Computed values

formula, method, remark, "relative energy of substitutional Ti, referenced to the most stable Ti state there [eV]", E(Ti interstitial or interstitialcy) − E(most stable Ti state there) [eV]
diffusion of titanium along a Σ7 (321)[-111] symmetrical tilt grain boundary in face-centered cubic aluminum, GGA-PBEsol, the same calculation in r2SCAN missed its lab check, 0.00, 0.35